First-principles data

Q: What does band alignment in G0W0 (on r2SCAN's bands) give for a (001)-oriented K3Mg2O6Sb surface (C2/m)?
A: The IP (G0W0) is 2.87 eV and the electron affinity χ at the G_0W_0 level is -3.29 eV.

Q: What does DFT-r2SCAN give for a (001)-oriented ErNiSc surface (Pm) (alternative termination, non-spin-polarized)?
A: The γ_surf is 1.24 J/m².

Q: What does DFT-r2SCAN give for a (001)-oriented SiZr3 surface (P4_2/n)?
A: The γ_surf is 1.84 J/m².

Q: What does RPBE give for CoFeSb (F-43m) (compare: mixture)?
A: The RPBE band gap is 0.00 eV.

Q: What does DFT-r2SCAN give for HfTi2C2Sb2 (R-3m)?
A: The V/N is 17.5 Å^3/atom.

Task: estimate the DFT-r2SCAN result for Ca6O9Sc2 (P-3m1).
Answer: V/N 12.9 Å^3/atom

Task: estimate the DFT-r2SCAN result for a (01-13)-oriented CsSbSc2Te2 surface (P-3m1).
Answer: γ_surf 0.34 J/m²

Q: What does DFT-r2SCAN give for a (001)-oriented Ni4PbTa surface (P4/nmm) (NSP calculation)?
A: The work function φ is 4.39 eV.

Task: estimate the optB86b-vdW result for As3Ba2La2 (R-3m).
Answer: heat of formation -1.28 eV/atom

Task: estimate the DFT-HSE06 result for AsHfRbS (P2_1/c).
Answer: theoretical minimum vertical gap between the valence and conduction bands 0.86 eV and theoretical band gap in the presence of spin-orbit coupling 0.80 eV

Q: What does DFT-r2SCAN give for a (211)-oriented cubic pyrochlore calcium pyrotantalate surface?
A: The γ_surf is 1.95 J/m².

Q: What does DFT-r2SCAN give for GeS16Ti9 (P-3m1)?
A: The shear modulus μ is 42 GPa and the tensile modulus is 101 GPa.

Q: What does DFT-HSE06 give for CuGaMg30O72V16 (P3)?
A: The theoretical E_g is 2.06 eV.

Q: What does DFT-r2SCAN give for AlB4Co5 (Pmmm) (remark: the magnetic order is undecided)?
A: The total magnetic moment per atom is 0.00 μB/atom.

Task: estimate the DFT-r2SCAN result for Ti19N20 (P-1).
Answer: V/N 9.6 Å^3/atom

Task: estimate the DFT-r2SCAN result for a (111)-oriented OsPReSi2 surface (Pbcn).
Answer: γ_surf 2.14 J/m²